DFT results

Crystal  Symmetry  Case  Theory  Remark  Result
ordered Hf0.5Zr0.5O2  Pc  O vacancy neighboring a substitutional Y impurity at the Zr site, 1Hf+2Zr-coordinated O site (mean 2.11 Å), net spin polarization 1 μB in the 0 charge state and 0 μB in the -1 charge state, -1 state taken in its metastable configuration  DFT-r2SCAN  the pair isn't bound at some charges; the host also self-traps holes; such values missed their lab check  spectral width of the emission at T = 0 K (h⁺ capture, initial q = -1) 0.48 eV
monoclinic HfO2  -  substitutional Ta impurity at the Hf site neighboring a substitutional Sn impurity at the Hf site, total magnetic moment 1 μB for q = -2 and 2 μB for q = -3  DFT-r2SCAN  the pair isn't bound at some charges; one charge would lose its carrier to a band; the host also self-traps holes; such values missed their lab check  spectral width of the emission at T = 0 K (h⁺ capture, initial q = -3) 0.48 eV
4H-SiC  P63mc  Sc on Si's site next to interstitial C, on the quasi-cubic site of Si, net spin 0 μB at charge +3 and 1 μB at charge +2  HISS  the same atoms are lower as another defect; one charge is never the lowest (negative U); an unsure charge correction; such values missed their lab check  PL FWHM (0 K, electron capture, initial charge +3) 0.48 eV
diamond cubic Si  Fd-3m  Sn on Si's site next to Zn on Si's site, net spin 0 μB at charge 0 and 1 μB at charge -1  DFT-HSE06  such values missed their lab check  PL FWHM (0 K, electron capture, initial charge 0) 0.12 eV; spectral width of the emission at T = 0 K (h⁺ capture, initial q = -1) 0.11 eV
monoclinic ZrO2  P21/c  Tc on Zr's site, net spin 1 μB at charge -2 and 2 μB at charge -3  DFT-HSE06  the spin is unsure; a lower electronic state was found; one charge is never the lowest (negative U); one vibration describes it poorly; the host also self-traps holes; such values missed their lab check  spectral width of the emission at T = 0 K (h⁺ capture, initial q = -3) 0.42 eV
beta-Ga2O3  C2/m  Ga vacancy neighboring a substitutional S impurity at the O site, Ga site of CN 4 (mean Ga–O 1.84 Å) plus O site of CN 4 (mean O–Ga 2.01 Å), net spin 1 μB at charge +2, 0 μB at charge +1, metastable at charges +2 and +1  DFT-r2SCAN  it has rearranged away from the named sites; one charge is never the lowest (negative U); the same atoms are lower as another defect; such values missed their lab check  PL FWHM (0 K, electron capture, initial charge +2) 0.56 eV